DFT results

HfSn2Te6 (C2/m)
functional: HSE06+D3(BJ)
theoretical bandgap: 0.00 eV

CdHgSn₂S₄ (No. 121)
functional: MACE-MPA-0 (machine-learned potential)
lowest optical phonon frequency at Γ (imaginary shown as negative): 28.50 cm^-1

Ta₅Mo (No. 164)
functional: EAM (force field)
c44: 67.97 GPa
Poisson's ratio (Hill): 0.335
longitudinal wave velocity of the polycrystalline aggregate: 4.379 km/s
transverse sound velocity vt of the polycrystalline aggregate: 2.181 km/s
elastic Debye temperature θD: 280.4 K

NiAlCl₆ (No. 12), +4.5% biaxial strain in the (100) plane
functional: rev-vdW-DF2
V/N: 22.8 Å³ per atom

FeGe2F6 (P-1), -2% biaxial strain in the (001) plane
functional: optPBE-vdW
net magnetization: 0.44 μB per atom

Mg₄PbSiO₈ (No. 156)
functional: HSE
formation enthalpy: -2.34 eV atom⁻¹

CdHfF₆ (No. 123), P4/mmm order with 33% unlike pairs
functional: mTASK
median energy of optical transitions: 14.99 eV

LuNi₂Ge₂ (No. 139)
functional: rVV10
V/N: 16.1 Å³ per atom